crystal & space group & system & functional & remark & result \\
\hline
MgCr2O4 & Cmc21, #36 & -0.5% uniaxial strain along [001] & rigid-ion Morse (force field) & - & strain energy Es 0.241 meV atom⁻¹; σ (uniaxial, tension positive) -1.630 GPa \\
Ge3SiO8 & C2/m, #12 & -1.6% uniaxial strain along [100] & PBEsol+D3 & - & strain energy Es 1.111 meV atom⁻¹; σ (uniaxial, tension positive) -2.564 GPa \\
rhombohedral AgBiSe2 & R-3m, #166 & -1.2% biaxial strain in the (11-20) plane & SevenNet-0 (machine-learned potential) & - & strain energy Es 1.581 meV atom⁻¹; average in-plane stress (tensile positive) -0.848 GPa \\
Sr2GaTaO6 & Fm-3m & +1% biaxial strain in the (110) plane & PBEsol & - & strain energy Es 2.354 meV atom⁻¹; average in-plane stress (tensile positive) 3.273 GPa \\
Ga2AlN3 & P3m1, #156 & -1.2% uniaxial strain along [11-20] & PET-MAD-S 1.6+D3(BJ) (machine-learned potential) & - & strain energy Es 1.578 meV atom⁻¹; σ (uniaxial, tension positive) -3.849 GPa \\
MgPb & Pmma, #51 & +1.5% biaxial strain in the (001) plane & EAM (force field) & doubtful: it relaxed to a cell whose proportions differ from the given one's by over 8% & strain energy Es 2.108 meV atom⁻¹; average in-plane stress (tensile positive) 0.854 GPa \\
Ti2PtSe2Te4 & P3m1 & -4.5% uniaxial strain along [11-20], other dimensions held & rev-vdW-DF2 & - & strain energy Es 15.02 meV atom⁻¹; σ (uniaxial, tension positive) -4.356 GPa \\
MgZn2O3 & C2/m, #12 & +0.8% uniaxial strain along [100] & rigid-ion Morse (force field) & - & strain energy Es 0.513 meV atom⁻¹; σ (uniaxial, tension positive) 2.233 GPa \\
MgZnO2 & R3m, #160 & +2.4% biaxial strain in the (0001) plane & r2SCAN & - & strain energy Es 11.01 meV atom⁻¹; average in-plane stress (tensile positive) 6.081 GPa \\
Co3Ni3Cd2N2 & Pmmm & +4.5% uniaxial strain along [100] & PET-OMat-S (machine-learned potential) & - & strain energy Es 14.54 meV atom⁻¹; σ (uniaxial, tension positive) 8.881 GPa \\
Ge9Si5 & R3m, #160 & -0.8% biaxial strain in the (0001) plane & GFN1-xTB (tight binding) & - & strain energy Es 1.446 meV atom⁻¹; average in-plane stress (tensile positive) -1.246 GPa \\
W3MoO12 & Amm2, #38 & -1% uniaxial strain along [100] & PBEsol & - & strain energy Es 0.979 meV atom⁻¹; σ (uniaxial, tension positive) -2.171 GPa \\